Calculated properties

- AlCTi2 (P6_3/mmc), Ti-site Rh: r2SCAN Rh Bader charge -0.89 e, μ(Rh) 0 μB, relaxation volume -5.9 Å^3, d_min(Rh-C) 2.18 Å, d_min(Rh-Al) 2.75 Å
- NTa (P-6m2), vacancy-mediated Rh diffusion, replacing nitrogen, with a nitrogen-site vacancy as its partner: r2SCAN Bader charge of Rh in the lowest-energy configuration -1.56 e, Rh magnetic moment in the lowest-energy configuration 0 μB, relaxation volume in the lowest-energy state 15.5 Å^3, shortest Rh-N distance in the lowest-energy state 2.27 Å, shortest Rh-Ta distance in the lowest-energy state 2.27 Å
- Rh atom dissolved interstitially in amorphous TeO2, q = 0 e, averaged over the simulation cells: r2SCAN (remark: a learned potential made the glass) QTAIM charge of Rh at the transition state of migration 0.35 e, total spin moment at the transition state (TS) of the hop 1 μB, Rh nearest-neighbor distance at the top of the migration barrier 2.21 Å, strain energy of the glass at the transition state of migration 1.23 eV
- pristine rhodium (111) substrate, surface Rh atom (bonded to 9 Rh, and to C of the adsorbate; 0.1 Å above the adsorbate-free surface's top heavy atom; one of 2 alike) beside intact adsorbed HfCp(NMe2)3, at a coverage of 1.01/nm²: r²SCAN on r²SCAN+rVV10 geometries (remark: partly dissociated, with a bond stretched by over 18%) ground-state QTAIM charge of Rh 0.01 e, Bader charge on Rh in the core-hole state, including the charge of the hole -0.10 e, initial-state Rh 3d5/2 CLS range over like atoms (max − min) 0.20 eV